{"formula": "bare α-quartz SiO2(0001), closed by siloxane bridges", "case": "C atom (in C3H9Si; bonded to 3 H and Si; one of 3 alike) of the adsorbed product of the step SiMe3(NMe2) → SiMe3* + NMe2*, coverage 0.70 per nm²", "xc": "r²SCAN ΔSCF on r²SCAN+rVV10 geometries", "remark": "its lab check passed, but had no case like this; the product may have lower forms", "E_B(C 1s) (adsorbate-free surface E_vac = 0, calibrated to one experimental line) [eV]": 289.55}
{"formula": "bare (001) surface of monoclinic HfO2", "case": "C atom (in C4F4; bonded to F and C, and to O of the surface) of reacted hexafluorobutadiene (split into C4F4 (on Hf and O) and 2 × F (on Hf)), coverage 0.95 per nm²", "xc": "r²SCAN ΔSCF on r²SCAN+rVV10 geometries", "remark": "its lab check passed, but had no case like this; the surface is metastable, as it has a lower form; other products may be lower; less sure, as electrons probably drifted into a level that the hole pulls down", "E_B(C 1s) (adsorbate-free surface E_vac = 0, calibrated to one experimental line) [eV]": 295.71}